Computed values

A Zn atom (bonded to 3 O; to 4 O without the defect; 1.43 Å from the defect) at an O vacancy with one H 2.6 Å away (charge -1; as H on metal; the missing O was bonded to 1 Ga and 2 Zn; the metals nearest to the vacant site are Zn at 1.4 Å, Zn at 1.5 Å, Zn at 1.8 Å, Ga at 2.5 Å and Zn at 2.9 Å) in amorphous Ga-Zn mixed oxide with a molar Ga-to-Zn ratio of 1:5 was studied in LAK on r2SCAN geometries (remark: such values missed their lab check; a learned potential made the glass; it may ionize in a larger cell; metals trap two of the electrons, and in HSE06 such forms are almost never as stable as charge +1), where its quadrupole coupling C_Q of ⁶⁷Zn equals -19.9 MHz.

Within hybrid DFT (HSE06), Ga on In's site next to N on O's site in bixbyite In2O3 (Ia-3) (charge 0, spin 1/2, on the In site with 6 O at a mean 2.19 Å, about C1 symmetry, nucleus: In with 5 O at 2.15 to 2.23 Å and 1 N at 2.18 Å, 2.18 Å from the atom with the most spin) (remark: the isotropic part lacks core polarization) is found to have a principal ¹¹⁵In hyperfine value (smallest in size) of -183 MHz, a principal ¹¹⁵In hyperfine value (middle in size) of -184 MHz and a principal ¹¹⁵In hyperfine value (largest in size) of -190 MHz.

Within PBEsol on HSE06 geometries, the C-Mg pair (C_O–Mg_Zr) in monoclinic ZrO₂ (charge +1, spin 1/2, on the O site with 3 Zr at a mean 2.09 Å, about C1 symmetry, nucleus: Zr with 6 O at 2.02 to 2.33 Å and 1 C at 2.36 Å, 2.36 Å from the atom with the most spin) (remark: this charge is never the stable one; the isotropic part lacks core polarization) is found to have an axial ⁹¹Zr hyperfine coupling b (A∥ = a + 2b) of -6.78 MHz.

Within HSE06 on r2SCAN geometries, lead-doped R3m InGaZnO₄ with a dopant concentration of 1.4×10²¹ cm⁻³ (11.1% of the zinc sites) (crystalline, separate Ga and Zn layers, periodic dopants (q = 0), undoped r2SCAN cell, w/o SOC) (remark: not checked against measurements; one dopant per cell can't show mixed charge states) is found to have a number of free carriers per dopant in the host's bands of 0.00.

Within transition-state theory on rev-vdW-DF2//r2SCAN+rVV10, the ligand transfer F* + GeCl4 → Cl* + GeFCl3, which hands Cl to a top Si atom (originally bonded to 3 O and 1 F) on a-SiO₂ surface, F surface density 4.1 nm⁻² (1.45 nm² surface cell) (remark: r2SCAN+rVV10 missed its lab check on barriers; one patch of a glass that a learned potential made; the surface is metastable, as it has a lower form) is found to have a log10 of the rate of crossing the barrier in s⁻¹ (from the gas at 1 Torr, per free site, 150 °C) of -18.1, a log10 of the rate of crossing the barrier in s⁻¹ (from the gas at 1 Torr, per free site, 250 °C) of -14.5, a log10 of the rate of crossing the barrier in s⁻¹ (from the gas at 1 Torr, per free site, 350 °C) of -12.0, a log10 of the rate constant of crossing the barrier in s⁻¹ (from the adsorbed state, 150 °C) of -11.6, a log10 of the rate constant of crossing the barrier in s⁻¹ (from the adsorbed state, 250 °C) of -7.1 and a log10 of the rate constant of crossing the barrier in s⁻¹ (from the adsorbed state, 350 °C) of -4.1.

Within LAK on r2SCAN geometries, an In atom (bonded to 6 O; 2.76 Å from the defect) at interstitial H (charge -1; as H on metal; nearest metals Ga at 1.6 Å, In at 2.8 Å, In at 3.1 Å, In at 3.3 Å and Ga at 3.3 Å) in amorphous In-Ga-Zn oxide (In:Ga:Zn = 4:1:1) (remark: such values missed their lab check, which had only other elements; a learned potential made the glass; usually not the lowest form at this charge) is found to have a quadrupole coupling C_Q of ¹¹⁵In of 168 MHz.

Within PBEsol ΔSCF on r2SCAN+rVV10 geometries, a surface O atom (bonded to Si and Ge; 1.3 Å below the adsorbate-free surface's top heavy atom) beside reacted F2 (split into 2 × F (on Si)) on Si₀.₅Ge₀.₅(100) slab with one Si-bound OH and one Ge-bound H per dimer, alternating between the two sides of the row (coverage 0.82 × 10¹⁴ cm⁻²) (remark: one random arrangement of the alloy; other products may be lower) is found to have a core-level O 1s binding energy (from the vacuum level of the adsorbate-free surface, calibrated to one measured line) of 535.28 eV.

Within HISS, Hf on Si's site next to Mg on Si's site in β-Si3N4 (P63/m) (net spin 1 μB at charge -1 and 0 μB at charge -2) is found to have a mass-weighted displacement ΔQ between the charge states (-1/-2) of 1.46 amu^½ Å and a largest displacement of an atom between the charge states (-1/-2) of 0.13 Å.

Within r2SCAN+rVV10, a ferroelectric Pca2_1 Hf₀.₅Zr₀.₅O₂(001) film sandwiched between Ti-terminated TiN(111) electrodes under short-circuit conditions (8 cation planes thick, ordered alloy, rock-salt TiN strained to fit the film, abrupt single-domain model, polarization counted from cubic fluorite, polarized from bottom to top, with one added H atom between cation planes 4 and 5 from the bottom, one per 79 Å², neutral cell, planes counted from the interface that the polarization points away from) (remark: not checked against measurements; the film became distorted at an interface) is found to have a defect-induced band shift relative to the Fermi level in cation plane 1 of -0.04 eV, a defect-induced band shift relative to the Fermi level in cation plane 2 of -0.18 eV, a defect-induced band shift relative to the Fermi level in cation plane 3 of -0.28 eV, a defect-induced band shift relative to the Fermi level in cation plane 4 of -0.38 eV, a defect-induced band shift relative to the Fermi level in cation plane 5 of -0.32 eV and a defect-induced band shift relative to the Fermi level in cation plane 6 of -0.16 eV.

Ga-site Ir in zinc-blende GaAs (F4̄3m, no. 216) (net magnetization 2 μB (q = 0), 3 μB (q = -1)) was studied in HISS (remark: the spin is unsure; such values missed their lab check), where its vertical emission energy if radiative (electron capture at charge 0) equals 0.68 eV, its vertical photoionization energy (electron release from charge -1) equals 1.01 eV, its vertical emission energy if radiative (hole capture at charge -1) equals 0.71 eV and its vertical photoionization energy (hole release from charge 0) equals 1.04 eV.

Within PBEsol on rescaled r2SCAN geometries, F migration by the interstitial mechanism in RuTi (Pm-3m) (remark: not checked against measurements) is found to have a migration barrier for diffusion in three dimensions (without zero-point energy) of 0.56 eV and a migration barrier for diffusion in three dimensions (with zero-point energy from r2SCAN) of 0.56 eV.

Within DFT (r2SCAN), an O atom (bonded to 1 In, 1 Ga and 2 Zn; 3.39 Å from the defect) at an O vacancy holding two H (charge +2; as one H on metal and a hydroxyl; the missing O was bonded to 1 Ga and 3 Zn; nearest metals Zn at 1.9 Å, Zn at 2.0 Å, Zn at 2.3 Å, Ga at 3.1 Å and Zn at 3.4 Å) in amorphous oxide with a metal composition of In:Ga:Zn = 2:1:3 (remark: not checked against measurements; a learned potential made the glass; without the cell's charged background, about 0.2 eV higher per unit of positive charge; with the core hole its sign may differ) is found to have an initial-state O 1s binding-energy shift (relative to its element's mean in the defect-free film) of 0.85 eV and an initial-state O 1s binding-energy shift (relative to the same atom without the defect) of 0.12 eV.

the aqueous cleavage of the Si-O bond of Si(OH)3-OH by acetic acid (3 further explicit waters, etchant at 1 mol/L, associative path) was studied in ωB97M-V/C-PCM//B3LYP-D4 (remark: this method missed its lab check; no saddle was found, so a constrained structure stands in for it), where its Gibbs energy of the first transition state relative to the separated reactants (Si-O forms, 25 °C) equals 76.5 kJ/mol.

Within HSE06 ΔSCF on r2SCAN+rVV10 geometries, a Si atom (in Cl3Si; bonded to 3 Cl, and to O of the surface) of reacted SiCl4 (split into Cl3Si (on Hf and O) and Cl (on Hf)) on fluorinated monoclinic HfO2(001), with 7.6 bridging F per nm² (coverage 0.95 per nm²) (remark: its lab check passed, but had no case like this; one of several forms of this termination; the surface is metastable, as it has a lower form; other products may be lower) is found to have a core-level Si 2p3/2 binding energy (from the vacuum level of the adsorbate-free surface, calibrated to one measured line) of 109.29 eV.

The Al-F pair (Al_Y–F_O) in cubic Y₂O₃ (lowest formation energy configuration for each q) was studied in DD-r2SCAN (remark: not checked against measurements), where its relaxation volume (charge +1, Fermi level at the valence band top) equals -13.2 Å³, its relaxation volume (charge +1, Fermi level at the conduction band bottom) equals -8.6 Å³, its slope of the formation energy with tensile biaxial strain in the (001) plane (charge +1, Fermi level at the valence band top, minimum over orientations) equals 110 meV/%, its slope of the formation energy with tensile biaxial strain in the (001) plane (charge +1, Fermi level at the valence band top, maximum over orientations) equals 140 meV/%, its slope of the formation energy with tensile strain under uniaxial stress along [110] (charge +1, Fermi level at the valence band top, minimum over orientations) equals 22 meV/% and its slope of the formation energy with tensile strain under uniaxial stress along [110] (charge +1, Fermi level at the valence band top, maximum over orientations) equals 66 meV/%.

the dissociation of adsorbed Al(CH₃)₂Cl into adsorbed Al(CH₃)Cl and CH₃ on mixed Al/Co-terminated CoAl(110) precovered with 14.3 aluminum atoms per nm² (surface cell area 0.91 nm²) was studied in rev-vdW-DF2, where its Al-C distance in the transition state (breaking bond) equals 2.84 Å, its magnitude of the transition state's imaginary frequency (rigid slab) equals 71 cm-1, its net Bader charge on the adsorbate in the transition state equals -1.25 e and its zero-point correction to the forward barrier equals -0.02 eV.

Within rev-vdW-DF2, the reaction Cu(hfac)(vtms)(g) + 8 O3(g) + 5/2 H2(g) → Cu(s) + vtms(g) + 5 CO2(g) + 8 O2(g) + 6 HF(g) (hfac: hexafluoroacetylacetonate, vtms: vinyltrimethylsilane, SiC5H12) (remark: this method missed its lab check, putting depositions too far uphill) is found to have an electronic reaction energy of -29.77 eV, a reaction free energy with each gas at 1 bar (200 °C) of -35.69 eV, a reaction free energy with each gas at 1 bar (300 °C) of -36.98 eV and a reaction free energy with each gas at 1 bar (400 °C) of -38.25 eV.

Within DFT-LDA, a perovskite-type BaTiO₃/BaZrO₃ superlattice with (001) interfaces (2 and 2 cation planes in turn, stress-free, space group Pnc2, pseudocubic axes a ≤ b) (remark: not checked against measurements) is found to have a lattice constant a of 4.082 Å, a lattice constant b of 4.082 Å, a lattice constant c of 4.021 Å, a volume per formula unit of 67.00 Å³, a mean bond angle at the anions that join octahedra of 170.0 degrees and a largest deviation of a cell angle from 90° of 0.2 degrees.

Within DFT (r2SCAN), a Ga atom (bonded to 4 O at 1.82 to 1.89 Å) (the 3rd highest in coupling of 3 such) in amorphous In-Ga-Zn oxide (In:Ga:Zn = 1:2:1) (defect-free, quenched sample 6) (remark: such values missed their lab check; a learned potential made the glass) is found to have a quadrupole coupling C_Q of ⁷¹Ga of -15.0 MHz and a field-gradient asymmetry η of 0.50.

A Ga atom (with a share of the trapped electrons; neighbours O at 1.88, 1.90 and 1.97 Å; nearest metal Ga at 2.49 Å; 1.21 Å from the defect) at an O vacancy (charge 0; the missing O was bonded to 3 Ga; nearest metals Ga at 1.2 Å, Ga at 1.7 Å, Ga at 2.6 Å, Ga at 3.1 Å and Ga at 3.1 Å) in amorphous Ga-Zn mixed oxide with a molar Ga-to-Zn ratio of 5:1 was studied in r2SCAN ΔSCF (remark: not checked against measurements; a learned potential made the glass; includes a lasting rearrangement of the glass), where its core-level Ga 2p binding-energy shift (relative to its element's mean in the defect-free film) equals -0.27 eV.

the reaction Mo(CH2CHCH2)Cp(CO)2* → Mo(cyclo[CCHCHCHCH])(CH2CHCH2)(CO)2* + H* on Mo(321) precovered with 6.6 CO per nm² (surface cell area 1.67 nm²) was studied in RPBE//rev-vdW-DF2 (remark: the barrier may be far too high, as the path may not begin at the reactant's lowest pose; the barrier may be too low, as DFT didn't follow the whole path; any barrier to entering the layer is left out), where its energy of the transition state relative to the gas-phase reactant equals 0.90 eV.

Within DFT (r2SCAN), Ge migration by the interstitial mechanism in W2N (I41/amd) is found to have a Bader charge of Ge (at the transition state) of -0.76 e, a magnetic moment of Ge (at the transition state) of 0 μB, a relaxation volume (at the transition state) of 27.7 Å³, a shortest Ge-W distance (at the transition state) of 2.29 Å and a shortest Ge-N distance (at the transition state) of 2.87 Å.

Within rev-vdW-DF2, SiHCl₂ adsorbed on Si-terminated NiSi₂(111) precovered with 8.7 Cl per nm² (surface cell area 1.15 nm²) (remark: the surface itself rearranges; an adsorbed state may be short-lived) is found to have a shortest bond from adsorbate Si to surface Si of 2.48 Å, a longest Cl-Si bond length within the adsorbate of 2.07 Å and a Si-H bond length within the adsorbate of 1.48 Å.

Within harmonic transition-state theory on RPBE//rev-vdW-DF2, the dissociation of adsorbed SiHCl₃ into adsorbed SiCl₃ and H on the F-covered, Si-terminated Mo₃Si(110) surface (14.8 F nm⁻²) (surface cell area 1.35 nm²) (remark: the layer has a lower arrangement that the search missed; the surface itself rearranges; counts from the reactant's rearranged layer; the top may be too high, as its layer is in a higher form than the reactant's; may include a further rebuilding of the surface; the barrier may be too low, as DFT didn't follow the whole path) is found to have a log10 of the reaction probability per collision from the gas (300 °C, if the layer doesn't block it) of -28.9.

Within r2SCAN+rVV10, Mg-Ta co-doped m-ZrO₂ (P21/c), 6.25 cat% Mg and 12.5 cat% Ta (σ = 0, single SQS configuration, Zr₂₆Ta₄Mg₂O₆₄) is found to have an effective coordination number of O of 3.4 and a mean bond length of O of 2.123 Å.

Within DD-PBE0 on HSE06 geometries, the Be-vacancy pair (Be_Al–V_Al) in wurtzite AlN (charge -1, spin 3/2, about Cs symmetry, nucleus: Al with 4 N at 1.85 to 1.90 Å, 3.79 Å from the atom with the most spin, mean of 2 alike) (remark: a state with opposed spins is lower; the ground state is unsure) is found to have a quadrupole coupling eQVzz/h of ²⁷Al of -3.47 MHz and a net spin on the atom (in its Voronoi cell) of 0.000 electrons.

Within dielectric-dependent range-separated hybrid r2SCAN, titanium atom replacing molybdenum next to a missing tellurium atom in a free-standing 2H-MoTe₂ monolayer (remark: such values missed their lab check) is found to have a transition level above valence band (+2/+1) of -0.19 eV, a transition level below conduction band (+2/+1) of 2.09 eV, a transition level relative to the vacuum level (+2/+1) of -5.59 eV, a transition level above valence band (+1/0) of 0.51 eV and a transition level below conduction band (+1/0) of 1.39 eV.

Within r2SCAN+rVV10, the reaction Al-O + NH3 → Al-NH2 + H-O of one molecule with one Al-O bond in amorphous Al2SiO5 (at one 1.7 Å bond picked for a low transition state, with the attacked Al bonded to 4 O, and the leaving O to 2 Al at an angle of 126° to the bond) (remark: this method missed its lab check on reaction energies; a learned potential made the glass; other bonds change too; the search is unsure in glasses with a metal; the attacked bond doesn't fully break) is found to have a reaction energy (from the free gas and the empty glass, negative if favourable) of -0.96 eV.

A Ga atom (neighbours O at 1.86, 1.87, 1.88 and 1.98 Å; H at 1.97 Å; nearest metal Ga at 2.91 Å; 1.97 Å from the defect) at an O vacancy holding one H (charge 0; as H on metal; the missing O was bonded to 3 Ga; nearest metals Ga at 1.5 Å, Ga at 1.7 Å, Ga at 2.7 Å, Ga at 2.8 Å and Ga at 3.4 Å) in a-Ga₂O₃ was studied in LAK on r2SCAN geometries (remark: a learned potential made the glass; this form is never the stable one in HSE06), where its net s spin on the atom (in its PAW sphere) equals 0.010 electrons, its net p spin on the atom (in its PAW sphere) equals 0.011 electrons and its net d spin on the atom (in its PAW sphere) equals 0.006 electrons.

Within DLPNO-CCSD(T)/CBS//B3LYP-D4 plus ωB97M-V/SMD solvation, the wet-etch step in which HF in water breaks the Ge-O bond of Ge(OH)₃-OSiH₃ (cluster model of the oxide formed on SiGe) (1 M etchant, no further explicit water, associative path) (remark: this method missed its lab check) is found to have a Gibbs energy of the product complex relative to the separated reactants (25 °C) of 8.9 kJ/mol.

CH₃CH₂I* → C₂H₅* + I* on Ru(0001) already carrying 2.9 × 10¹⁴ PF₃/cm² (surface cell area 1.02 nm²) was studied in harmonic transition-state theory on optB88-vdW//rev-vdW-DF2 (remark: the same calculation in rev-vdW-DF2 missed its lab check on clean surfaces' barriers; any barrier to entering the layer is left out), where its log10 of the reaction probability per collision from the gas (300 °C, if the layer doesn't block it) equals 0.0.

Within DFT (r2SCAN), an O atom (bonded to 3 In and 1 Zn; 3.07 Å from the defect) at an O vacancy holding one H (charge -1; as H on metal; the missing O was bonded to 1 In, 1 Ga and 2 Zn; nearest metals Zn at 1.6 Å, Ga at 1.7 Å, Zn at 2.0 Å, In at 2.6 Å and Zn at 3.2 Å) in amorphous oxide with a metal composition of In:Ga:Zn = 4:2:3 (remark: such values missed their lab check; a learned potential made the glass; it may ionize in a larger cell; metals trap two of the electrons, and in HSE06 such forms are almost never as stable as charge +1) is found to have a quadrupole coupling C_Q of ¹⁷O of 2.61 MHz and a field-gradient asymmetry η of 0.61.